Calculated properties

With r2SCAN+rVV10, we obtain for the band of the symmetric N-H stretch of weakly hydrogen-bonded NH2 bonded to Si (2 modes per cell) at the reacting site before the step N-H* + SiMe2(NMe2)2 → N-SiMe(NMe2)2* + CH4 on β-Si3N4(0001) with NH2 and NH coverages of 6.0 and 6.0 nm⁻² (1.5 nm² surface cell) (remark: not checked against measurements) an out-of-plane IR intensity per cell of 0.0 km/mol. With r2SCAN+rVV10, we obtain for the band of the antisymmetric C-H stretch of CH3 bonded to Si (6 modes per cell) at the reacting site after the step Si-H* + SiMe3(NMe2) → Si-SiMe3* + HNMe2 on H-terminated Si(110) (one H per surface Si atom) (1.3 nm² surface cell) (remark: not checked against measurements; this method's intensities are noisy on Si and Ge, and weak ones by twofold or more; the product may have lower forms) an out-of-plane IR intensity per cell of 28 km/mol. With rev-vdW-DF2, we obtain for the band of the C-H stretch of CH2 bonded to C and N (the lower in wavenumber of 2 such; 5 modes per cell) at the reacting site after the step N-H* + Hf(NEtMe)4 → N-Hf(NEtMe)3* + HNEtMe on SiO2(101) (α-cristobalite, 4.9 NH2/nm²) (1.6 nm² surface cell) (remark: not checked against measurements; one of several forms of this termination; the product may have lower forms) an out-of-plane IR intensity per cell of 21 km/mol.